formula	space group	system	theory	remark	formation energy [eV]
Ru2CoNiAl4	R-3m	neutral Co-on-Al antisite (8-fold site), 32-atom cell, from the pure elements	MACE-MPA-0 (machine-learned potential)	-	2.10
Hf2Zr2MoC5	No. 166	neutral C vacancy (V_C) (next to 3 Hf and 3 Mo), 30-atom cell, chemical potentials of the pure elements	PBEsol	-	-0.38
Rb2SnO2	P212121	neutral Rb vacancy (4-fold site), 40-atom cell, from the pure elements	MACE-MPA-0 (machine-learned potential)	-	1.46
sulvanite-type Cu3TaSe4	No. 215	neutral Cu vacancy (V_Cu), 32-atom cell, chemical potentials of the pure elements	r2SCAN+rVV10	doubtful: it includes the strain energy of another functional's geometry	1.09
Cd5Zn5S2Te8	P1	neutral Cd vacancy (site 4 of 5), 40-atom cell, from the pure elements	PBEsol	-	2.05
Hf3SSe5	No. 156	neutral S vacancy (V_S), 63-atom cell, chemical potentials of the pure elements	PBE+D3(BJ)	doubtful	4.04
HfTiZr2Si4O16	No. 5	neutral O vacancy (V_O) (site 3 of 8), 24-atom cell, chemical potentials of the pure elements	r2SCAN+D3(BJ)-ATM	-	6.13
BN	F-43m	neutral B interstitial, 32-atom cell, B-rich	PBE	-	11.20
Mn3SeTe2	P-3m1	neutral Mn vacancy (next to 3 Se and 3 Te), 24-atom cell, from the pure elements	PBEsol	-	-0.95
body-centered tetragonal C	-	neutral native C interstitial (C_i), 32-atom cell, chemical potentials of the pure elements	MEAM (force field)	-	5.52
Ge3SiO8	C2	neutral Ge vacancy (site 2 of 2), 24-atom cell, from the pure elements	PBEsol	-	11.50
ordered Ga0.2Al0.8	No. 2	neutral B interstitial (B_i), aluminum-rich, 35 atoms/cell	PBEsol	-	1.24
Ti	Fm-3m	neutral Ti interstitial, 27-atom cell, from the pure elements	GFN1-xTB (tight binding)	-	5.63
spinel Ni2GeO4	-	neutral Ni vacancy (V_Ni), 28-atom cell, chemical potentials of the pure elements	PBEsol	doubtful	1.57
GaAl3B2N6	No. 8	neutral Al vacancy (V_Al) (site 2 of 3), 36-atom cell, chemical potentials of the pure elements	LDA	doubtful: it includes the strain energy of another functional's geometry	8.38
Cs2Mg2Br3I3	No. 187	neutral Cs vacancy (V_Cs) (site 1 of 2), 30-atom cell, chemical potentials of the pure elements	PBEsol	-	4.28
GaAlNP	No. 156	neutral P vacancy (V_P) (next to 1 Al and 3 Ga), -1% biaxial strain in the (0001) plane of the ordered structure, 32-atom supercell, referenced to the pure elements	RPBE	doubtful: it includes the strain energy of another functional's geometry	-0.13
ordered PbS0.6Se0.4	No. 12	neutral Pb vacancy (V_Pb) (site 2 of 3), 30-atom cell, chemical potentials of the pure elements	r2SCAN	-	2.50
BeCdSeS	Pmm2	neutral Cu interstitial, 32-atom cell, from the pure elements	SevenNet-l3i5 (machine-learned potential)	-	0.90
ordered GaP0.5As0.5	No. 8	neutral P vacancy (V_P) (site 1 of 2), 32-atom cell, chemical potentials of the pure elements	SevenNet-l3i5 (machine-learned potential)	-	2.72
In2Ga2P3Sb	No. 35	neutral Ga-on-Sb antisite defect (Ga_Sb), 32-atom cell, chemical potentials of the pure elements	PBEsol	-	1.27
BaAgAs	No. 194	neutral Ag vacancy (V_Ag), 24-atom cell, chemical potentials of the pure elements	LAK	doubtful: it includes the strain energy of another functional's geometry	0.45
W2MoS6	-	neutral W vacancy (V_W) (site 2 of 2) in a sheet, 27-atom cell, chemical potentials of the pure elements	PBE	-	6.80
GaAl3O6	R3	neutral Ga vacancy, 40-atom cell, from the pure elements	PET-OMat-S (machine-learned potential)	-	8.38